Calculated properties

| formula | space group | system | functional | result |
|---|---|---|---|---|
| wolframite-type O4ScTa | - | - | DD-r2SCANH | calculated widest gap near the Fermi level 6.628 eV; calculated gap between filled and empty levels 6.628 eV |
| As2Ga5N3 | C2 | - | PET-OMat-S+D3(BJ) (machine-learned potential) | formation energy -0.29 eV per atom |
| BrHIn (001) surface | C2/m | 17.9 Å film | MVS | calculated band gap 2.48 eV |
| Rh3Ti5 | P4/mmm | Ta_{Ti} defect (site 1 of 3), 1 in 20 | DFT-HSE06 | substitution energy 1.24 eV |
| C2GaTa4Zn (11-20) surface | P-6m2 | 7.7 Å film | optB88-vdW | work function 4.06 eV |
| Al3Ga5Se5Te3 | P3m1 | P_{Se} defect (site 5 of 5), 1 in 15 | HSE06+D3(BJ) | calculated widest gap near the Fermi level 0.647 eV; calculated gap between filled and empty levels 0.000 eV |
| La5RuTe4 | - | (001)-oriented film, about 10 Å thick (on the ordered crystal's own axes), with Fe for the outermost Ru | DFT-PBEsol | density of states within about 0.2 eV of the Fermi level 0.797 states/eV per atom |
| Sb6Se4Te5 | C2/m | 2D form, 1 layer | r2SCAN+D3(BJ) | ionization energy 5.05 eV |
| Sc4CSe3 | Cmmm | neutral Sc vacancy (12-fold site), 32-atom cell, from the pure elements | DFT-PBEsol | formation energy 2.26 eV |
| AgBHg2Se4 | I-4 | - | DFT-r2SCAN | lattice constant a 5.808 Å; lattice constant c 11.45 Å; density 7.186 g/cm³; mean distance to the nearest neighbour 2.303 Å; shortest distance between two atoms 2.079 Å |
| YCu2Si2 | Fmmm | - | vdW-DF3-opt2 | density of states within about 0.4 eV of the Fermi level 0.228 states/eV per atom |
| MgO6Sn4Zn | Pm | - | DFT-HSE06 | mean distance from Zn to its 3 nearest neighbours 1.907 Å; mean distance from Mg to its 3 nearest neighbours 1.909 Å |
| PdSeO3 | - | H substituting for O (3-fold site) in a sheet, 1 in 18 | DFT-r2SCAN | net spin moment of the cell 1 μB; largest spin moment on one atom 0.313 μB |
| Hg3Pb3S3SeTe2 | Cm | - | PET-OMAD-S (machine-learned potential) | bulk modulus 25 GPa |
| Ba2Si (010) surface | Pnma | 13.2 Å film | DFT-r2SCAN | electron affinity 1.98 eV |
| Ge2HfTa2 (100) surface | P4/mbm | 10.4 Å film | DFT-HSE06 | calculated band gap 0.00 eV |